Calculated properties

crystal, space group, system, theory, remark, κ_lat(200 K) [W/m·K], κ_lat(400 K) [W/m·K], κ_lat(600 K) [W/m·K]
wurtzite ZnO, P63mc, "Co on Zn's site, neutral, 3 unpaired electrons, 1e20 defects/cm³, averaged over directions", r²SCAN + T-matrix and Boltzmann transport, this method missed its lab check; leaves out scattering by the defect's spin or reorientation; the change in the bonds probably reaches beyond the atoms calculated, 81.7, 32.9, 19.6